Calculated properties

B3PW91 gives Al3 N1 P2 (space group P3m1) (-3% (0001) biaxial strain, out-of-plane dimension fixed) a theoretical direct band gap of 1.237 eV.